DFT results

According to DFT (PBEsol), FePtF₆ in R3̄ has an elastic constant C13 of 29.92 GPa, an elastic constant C33 of 80.73 GPa, an elastic constant C44 of 36.81 GPa, a largest spin moment on one atom of 3.655 μB, a Poisson's ratio (Hill average) of 0.187 and a longitudinal speed of sound in a polycrystal of 3.208 km/s.

According to SG4, Pb3Ge3S2Se2Te2 in Cm has a theoretical band gap of 0.51 eV.

At the rSCAN level, AgCuO₂ in C2/m shows a density of states within about 0.2 eV of the Fermi level of 0.291 states/eV per atom and a mean Fermi velocity of 2.058 10⁵ m/s.

At the HSE12s+SOC level, LaAu₅Zn in I4̄m2 shows a density of states within about 0.2 eV of the Fermi level of 0.331 states/eV per atom.